Computed values

compound  space group  functional  result
KCe$_{2}$S$_{6}$  Immm, no. 71  r²SCAN+rVV10  ω$_{p}$ 0.65 eV; rms band velocity at the Fermi level 0.90 ×10⁵ m/s; electrical resistivity times electron MFP 108 ×10⁻¹⁶ Ω m²; smallest intraband plasma frequency 0.06 eV; largest principal value of ω$_{p}$ 1.13 eV; ρ$_{0λ}$ along the best axis 36.3 ×10⁻¹⁶ Ω m²
TaRh2Zn  I4/mmm  r²SCAN  ω$_{p}$ 4.24 eV; rms band velocity at the Fermi level 3.79 ×10⁵ m/s; electrical resistivity times electron MFP 11.5 ×10⁻¹⁶ Ω m²; smallest intraband plasma frequency 2.26 eV; largest principal value of ω$_{p}$ 4.94 eV; ρ$_{0λ}$ along the best axis 8.58 ×10⁻¹⁶ Ω m²
YNiGa$_{2}$Al$_{4}$  P4/mmm, no. 123  r²SCAN  ω$_{p}$ 4.58 eV; rms band velocity at the Fermi level 8.89 ×10⁵ m/s; electrical resistivity times electron MFP 22.0 ×10⁻¹⁶ Ω m²; smallest intraband plasma frequency 4.46 eV; largest principal value of ω$_{p}$ 4.63 eV; ρ$_{0λ}$ along the best axis 20.6 ×10⁻¹⁶ Ω m²
La$_{4}$Ru$_{2}$Sn  Cc, no. 9  r²SCAN  ω$_{p}$ 0.84 eV; rms band velocity at the Fermi level 1.67 ×10⁵ m/s; electrical resistivity times electron MFP 126 ×10⁻¹⁶ Ω m²; smallest intraband plasma frequency 0.75 eV; largest principal value of ω$_{p}$ 0.99 eV; ρ$_{0λ}$ along the best axis 97.2 ×10⁻¹⁶ Ω m²
LaAu$_{4}$InAl$_{2}$  R$\bar{3}$m, no. 166  r²SCAN  ω$_{p}$ 5.07 eV; rms band velocity at the Fermi level 8.18 ×10⁵ m/s; electrical resistivity times electron MFP 16.4 ×10⁻¹⁶ Ω m²; smallest intraband plasma frequency 2.89 eV; largest principal value of ω$_{p}$ 5.87 eV; ρ$_{0λ}$ along the best axis 12.6 ×10⁻¹⁶ Ω m²
Co5Ir  P-62m  r²SCAN  ω$_{p}$ 5.23 eV; rms band velocity at the Fermi level 4.00 ×10⁵ m/s; electrical resistivity times electron MFP 8.48 ×10⁻¹⁶ Ω m²; smallest intraband plasma frequency 5.00 eV; largest principal value of ω$_{p}$ 5.33 eV; ρ$_{0λ}$ along the best axis 7.26 ×10⁻¹⁶ Ω m²
AcAuZn  P63/mmc  r²SCAN  ω$_{p}$ 4.42 eV; rms band velocity at the Fermi level 5.16 ×10⁵ m/s; electrical resistivity times electron MFP 14.9 ×10⁻¹⁶ Ω m²; smallest intraband plasma frequency 4.16 eV; largest principal value of ω$_{p}$ 4.55 eV; ρ$_{0λ}$ along the best axis 14.0 ×10⁻¹⁶ Ω m²
Sc$_{2}$Si  P4/nmm, no. 129  r²SCAN  ω$_{p}$ 2.28 eV; rms band velocity at the Fermi level 2.43 ×10⁵ m/s; electrical resistivity times electron MFP 25.3 ×10⁻¹⁶ Ω m²; smallest intraband plasma frequency 2.23 eV; largest principal value of ω$_{p}$ 2.31 eV; ρ$_{0λ}$ along the best axis 23.7 ×10⁻¹⁶ Ω m²
Rh$_{5}$Cu$_{5}$B$_{2}$  F$\bar{4}$3m, no. 216  r²SCAN  ω$_{p}$ 1.57 eV; rms band velocity at the Fermi level 1.64 ×10⁵ m/s; electrical resistivity times electron MFP 37.1 ×10⁻¹⁶ Ω m²
Rh$_{2}$NiGe  Fmmm, no. 69  r²SCAN  ω$_{p}$ 3.41 eV; rms band velocity at the Fermi level 2.75 ×10⁵ m/s; electrical resistivity times electron MFP 12.9 ×10⁻¹⁶ Ω m²; smallest intraband plasma frequency 3.05 eV; largest principal value of ω$_{p}$ 3.79 eV; ρ$_{0λ}$ along the best axis 10.7 ×10⁻¹⁶ Ω m²
CaRuGa$_{2}$  Pnma, no. 62  r²SCAN  ω$_{p}$ 2.29 eV; rms band velocity at the Fermi level 2.77 ×10⁵ m/s; electrical resistivity times electron MFP 28.0 ×10⁻¹⁶ Ω m²; smallest intraband plasma frequency 1.83 eV; largest principal value of ω$_{p}$ 2.53 eV; ρ$_{0λ}$ along the best axis 22.8 ×10⁻¹⁶ Ω m²
Pt9Si2Sb  P4/mmm  r²SCAN  ω$_{p}$ 2.71 eV; rms band velocity at the Fermi level 2.90 ×10⁵ m/s; electrical resistivity times electron MFP 22.6 ×10⁻¹⁶ Ω m²; smallest intraband plasma frequency 2.18 eV; largest principal value of ω$_{p}$ 2.93 eV; ρ$_{0λ}$ along the best axis 19.4 ×10⁻¹⁶ Ω m²
Mn$_{3}$Fe(PO$_{4}$)$_{6}$  R3, no. 146  r²SCAN+U  ω$_{p}$ 0.51 eV; rms band velocity at the Fermi level 0.52 ×10⁵ m/s; electrical resistivity times electron MFP 106 ×10⁻¹⁶ Ω m²; smallest intraband plasma frequency 0.45 eV; largest principal value of ω$_{p}$ 0.63 eV; ρ$_{0λ}$ along the best axis 74.7 ×10⁻¹⁶ Ω m²
Co$_{3}$Ga$_{4}$  R$\bar{3}$m, no. 166  r²SCAN  ω$_{p}$ 3.19 eV; rms band velocity at the Fermi level 2.83 ×10⁵ m/s; electrical resistivity times electron MFP 15.6 ×10⁻¹⁶ Ω m²; smallest intraband plasma frequency 2.65 eV; largest principal value of ω$_{p}$ 3.42 eV; ρ$_{0λ}$ along the best axis 13.5 ×10⁻¹⁶ Ω m²
Au$_{3}$InGaSb  P2$_{1}$/m, no. 11  r²SCAN  ω$_{p}$ 5.97 eV; rms band velocity at the Fermi level 9.07 ×10⁵ m/s; electrical resistivity times electron MFP 13.3 ×10⁻¹⁶ Ω m²; smallest intraband plasma frequency 4.61 eV; largest principal value of ω$_{p}$ 6.85 eV; ρ$_{0λ}$ along the best axis 10.6 ×10⁻¹⁶ Ω m²
YMgAu$_{4}$  C2/m, no. 12  r²SCAN  ω$_{p}$ 5.63 eV; rms band velocity at the Fermi level 8.04 ×10⁵ m/s; electrical resistivity times electron MFP 13.0 ×10⁻¹⁶ Ω m²; smallest intraband plasma frequency 5.27 eV; largest principal value of ω$_{p}$ 6.09 eV; ρ$_{0λ}$ along the best axis 10.9 ×10⁻¹⁶ Ω m²
Ru$_{2}$Rh$_{3}$  C2/m, no. 12  r²SCAN  ω$_{p}$ 7.51 eV; rms band velocity at the Fermi level 5.26 ×10⁵ m/s; electrical resistivity times electron MFP 5.01 ×10⁻¹⁶ Ω m²; smallest intraband plasma frequency 7.28 eV; largest principal value of ω$_{p}$ 7.68 eV; ρ$_{0λ}$ along the best axis 4.76 ×10⁻¹⁶ Ω m²
BaSr$_{2}$  R$\bar{3}$m, no. 166  r²SCAN  ω$_{p}$ 1.69 eV; rms band velocity at the Fermi level 2.96 ×10⁵ m/s; electrical resistivity times electron MFP 56.7 ×10⁻¹⁶ Ω m²; smallest intraband plasma frequency 1.67 eV; largest principal value of ω$_{p}$ 1.71 eV; ρ$_{0λ}$ along the best axis 53.3 ×10⁻¹⁶ Ω m²
TbCuIn  P$\bar{6}$2m, no. 189  r²SCAN  ω$_{p}$ 3.55 eV; rms band velocity at the Fermi level 5.17 ×10⁵ m/s; electrical resistivity times electron MFP 20.7 ×10⁻¹⁶ Ω m²; smallest intraband plasma frequency 2.40 eV; largest principal value of ω$_{p}$ 5.14 eV; ρ$_{0λ}$ along the best axis 10.5 ×10⁻¹⁶ Ω m²
La$_{2}$RuPd  Amm2, no. 38  r²SCAN  ω$_{p}$ 2.92 eV; rms band velocity at the Fermi level 4.30 ×10⁵ m/s; electrical resistivity times electron MFP 25.8 ×10⁻¹⁶ Ω m²; smallest intraband plasma frequency 2.57 eV; largest principal value of ω$_{p}$ 3.38 eV; ρ$_{0λ}$ along the best axis 18.8 ×10⁻¹⁶ Ω m²
BaYS$_{2}$  R3m, no. 160  r²SCAN+rVV10  ω$_{p}$ 3.66 eV; rms band velocity at the Fermi level 5.00 ×10⁵ m/s; electrical resistivity times electron MFP 19.8 ×10⁻¹⁶ Ω m²; smallest intraband plasma frequency 2.66 eV; largest principal value of ω$_{p}$ 4.07 eV; ρ$_{0λ}$ along the best axis 16.7 ×10⁻¹⁶ Ω m²
KAg$_{2}$MoBr$_{8}$  P$\bar{1}$, no. 2  r²SCAN+U+rVV10  ω$_{p}$ 1.12 eV; rms band velocity at the Fermi level 1.77 ×10⁵ m/s; electrical resistivity times electron MFP 74.4 ×10⁻¹⁶ Ω m²; smallest intraband plasma frequency 0.77 eV; largest principal value of ω$_{p}$ 1.57 eV; ρ$_{0λ}$ along the best axis 40.6 ×10⁻¹⁶ Ω m²
MnPt$_{3}$Ga  C2/c, no. 15  r²SCAN  ω$_{p}$ 3.71 eV; rms band velocity at the Fermi level 4.78 ×10⁵ m/s; electrical resistivity times electron MFP 18.1 ×10⁻¹⁶ Ω m²; smallest intraband plasma frequency 3.40 eV; largest principal value of ω$_{p}$ 4.16 eV; ρ$_{0λ}$ along the best axis 14.6 ×10⁻¹⁶ Ω m²
MgCo$_{4}$B$_{4}$  Cmme, no. 67  r²SCAN  ω$_{p}$ 2.26 eV; rms band velocity at the Fermi level 2.32 ×10⁵ m/s; electrical resistivity times electron MFP 23.6 ×10⁻¹⁶ Ω m²; smallest intraband plasma frequency 1.39 eV; largest principal value of ω$_{p}$ 3.33 eV; ρ$_{0λ}$ along the best axis 11.1 ×10⁻¹⁶ Ω m²